First-principles data

| Compound | Space group | Case | Functional | Formation energy per atom [eV/atom] | measured |
|---|---|---|---|---|---|
| magnesium titanium oxide MgTi$_{2}$O$_{3}$ | R$\bar{3}$m, rhombohedral | - | r2SCAN | -2.8 | - |
| La$_{2}$NiO$_{3}$F$_{2}$ | Cccm, orthorhombic | - | r²SCAN+U | -3.4 | - |
| KNbTeO$_{6}$ | P4$_{1}$, tetragonal | - | r2SCAN | -2.0 | - |
| intermetallic Mg$_{2}$Cu | Fddd, orthorhombic | - | r2SCAN | -0.1 | formation enthalpy -28.8 kJ/mol (298 K) |
| intermetallic NiPd$_{2}$Pt$_{2}$ | P4/mmm, tetragonal | - | r2SCAN | -0.1 | - |
| lanthanum zinc oxide La$_{2}$ZnO$_{4}$ | Cmce, orthorhombic | - | r2SCAN | -3.0 | - |
| K$_{2}$VSbSe$_{2}$S$_{3}$ | Pnma, orthorhombic | - | r²SCAN+rVV10 | -1.0 | - |
| ordered W$_{0.25}$Mo$_{0.75}$Te$_{2}$ | P6$_{3}$/mmc, hexagonal | - | r²SCAN+rVV10 | -0.3 | - |
| TlCu(SO$_{4}$)(OH) | P2$_{1}$/m, monoclinic | - | r²SCAN+U+rVV10 | -1.3 | - |
| calcium manganese aluminum oxide CaMnAlO$_{4}$ | Pc, monoclinic | - | r²SCAN+U | -2.9 | - |
| silver gallium aluminum fluoride Ag$_{10}$GaAl$_{5}$F$_{28}$ | P$\bar{1}$, triclinic | - | r²SCAN+rVV10 | -2.6 | - |
| LiLu2CuSe4 | Pmc21 | - | r2SCAN | -1.6 | - |
| LiIn$_{2}$GaAs$_{2}$Te$_{2}$ | P$\bar{4}$m2, tetragonal | - | r²SCAN+rVV10 | -0.5 | - |
| thorium zirconium beryllium silicide ThZrBe$_{2}$Si$_{2}$ | P$\bar{3}$m1, trigonal | - | r2SCAN | -0.7 | - |
| gold vanadium oxide AuVO$_{3}$ | Imma, orthorhombic | - | r2SCAN | -1.7 | - |
| Cu5Hg2BeGe2Te10 | I-42m | no spin | r2SCAN | -0.2 | - |